[PET-OMat-S (machine-learned potential)] TlAgS in P4/nmm: G_H = 6.71 GPa, VRH Young's modulus = 18.48 GPa, elastic modulus C11 = 46.34 GPa, elastic modulus C12 = 17.51 GPa, elastic modulus C13 = 21.21 GPa, elastic modulus C33 = 24.79 GPa
[DFT-PBEsol] Hf2GaB in R3m: mean density of states in a window of roughly ±0.4 eV centred on E_F = 0.780 states/eV per atom
[PET-MAD-S 1.6 (machine-learned potential)] IrRhGe2 in P2_1/c, 2/2 SL: bulk modulus K = 152 GPa
[RPA@r2SCAN] delafossite copper indium oxide in R-3m: formation energy per atom = -1.39 eV atom⁻¹
[DFT-PBEsol] Sb2As5P5 in Pm, 1/1 SL: density ρ = 5.154 g cm⁻³, nearest-neighbor distance averaged over all atoms = 2.417 Å, a = 5.604 Å, b-axis lattice constant = 3.742 Å, c = 11.90 Å, lattice parameter β (conventional cell) = 94.02 degrees
[MS-PBEl] tantalum monoarsenide in Pnma: formation energy per atom = -0.51 eV atom⁻¹
[PET-MAD-S 1.6 (machine-learned potential)] ReSSe in F-43m: Poisson's ratio (Voigt–Reuss–Hill average) = 0.267, longitudinal wave speed c_L in a polycrystal = 4.369 km/s, transverse sound velocity v_t of the polycrystalline aggregate = 2.462 km/s, Debye temperature (elastic) = 306.0 K
[SCAN] B2 IrAl in Pm-3m: atomic volume = 13.1 Å^3/atom
[EAM (force field)] CoCu2 in Cmcm: atomic volume = 11.7 Å^3/atom
[DFT-r2SCAN] NiAs-type titanium monosulphide: a = 3.268 Å, c = 6.426 Å, density ρ = 4.467 g cm⁻³, nearest-neighbor distance averaged over all atoms = 2.478 Å, mean Ti–neighbor distance (6 nearest neighbors) = 2.478 Å; vs observed: a = 3.3, c = 6.44 Å (NiAs type, low-temperature form), density = 4.46 g/cm³ (hexagonal, theoretical density)
[DFT-HSE06] ZnHfO3 in R3c: computed energy band gap = 5.36 eV
[DFT-PBEsol] BaCdSb2 in P4/nmm: formation energy per atom = -0.64 eV atom⁻¹